Mo$_4$Nb$_3$Ta in Pmmm, -0.8% strain applied along the [010] axis by DFT (r2SCAN) -> volume 17 Å³ per atom
SrPt2Zn3 in P6/mmm by PET-MAD-S 1.6 (machine-learned potential) (remark: without LO-TO splitting) -> highest zone-center phonon 227 cm⁻¹
Zn$_2$RuGe in P6$_3$/mmc by r2SCAN+rVV10 (remark: doubtful: it includes the strain energy of another functional's geometry) -> formation energy -0.1 eV per atom
CuAgAsO$_4$ in I$\bar{4}$, sheared by +3% between the [100] and [001] axes by DFT (r2SCAN) (remark: without LO-TO splitting) -> highest zone-center phonon 791 cm⁻¹